Simulation summary

Al(C2H5)F2(a) → AlF2(a) + C2H5(a) at the Al-terminated NiAl(100) surface | rev-vdW-DF2 | breaking Al-C bond distance at the TS: 2.43 Å | TS imaginary mode frequency with a frozen slab (absolute value): 34 cm-1 | net Bader charge of the adsorbate at the transition state: -1.31 e | zero-point vibrational energy correction to the forward reaction barrier: -0.03 eV